DFT-PBEsol run on Ga4P2AsSb (Cm) (remark: without LO-TO splitting) finished: highest optical phonon frequency at Γ = 362 cm⁻¹
DFT-r2SCAN run on Al2Cd (P-3m1) (remark: without LO-TO splitting) finished: highest optical phonon frequency at Γ = 281 cm⁻¹
DFT-PBE run on ordered Ge0.75Si0.25 (P-4m2), -1% [001] uniaxial strain (remark: without LO-TO splitting) finished: highest optical phonon frequency at Γ = 383 cm⁻¹
PET-OMat-S (machine-learned potential) run on GaIn2SbN4 (Cm) (remark: without LO-TO splitting) finished: highest optical phonon frequency at Γ = 585 cm⁻¹